Computed values

barium platinum iridium nitride Ba$_{2}$PtIrN$_{2}$ (space group Pmmm) by DFT-r2SCAN -> VLT (10 nm film) 54 %
barium calcium platinum arsenide BaCaPt$_{2}$As$_{2}$ (space group P-3m1) by DFT-r2SCAN -> VLT (10 nm film) 54 %
magnesium rhodium germanide Mg$_{2}$RhGe (space group R3m) by DFT-r2SCAN -> VLT (10 nm film) 37 %
Ba2PtSbN (space group P4/mmm) by r2SCAN+rVV10 -> VLT (10 nm film) 47 %
calcium rhodium nitride CaRhN (space group P4/mmm) by DFT-r2SCAN -> VLT (10 nm film) 32 %
AgICl (space group C2/m) by r2SCAN+rVV10 -> VLT (10 nm film) 70 %
tin vanadium sulfide SnVS$_{2}$ (space group R-3m) by DFT-r2SCAN -> VLT (10 nm film) 43 %
potassium silver telluride K$_{3}$AgTe$_{4}$ (space group Immm) by r2SCAN+rVV10 -> VLT (10 nm film) 74 %
gold hafnium nitride AuHfN (space group Pmmn) by DFT-r2SCAN -> VLT (10 nm film) 46 %
strontium bismuth arsenide SrBiAs (space group Cmcm) by r2SCAN+rVV10 -> VLT (10 nm film) 50 %
lutetium osmium boride LuOs$_{3}$B$_{2}$ (space group P6/mmm) by DFT-r2SCAN -> VLT (10 nm film) 37 %
Sr$_{2}$Pt$_{5}$Ga$_{4}$ intermetallic (space group Fmmm) by DFT-r2SCAN -> VLT (10 nm film) 34 %
ScGeSe (space group P4/nmm) by DFT-r2SCAN -> VLT (10 nm film) 38 %
SrMgPt$_{2}$Zn$_{2}$ intermetallic (space group P-3m1) by DFT-r2SCAN -> VLT (10 nm film) 30 %
As$_{3}$P (space group Pmm2) by DFT-r2SCAN -> VLT (10 nm film) 16 %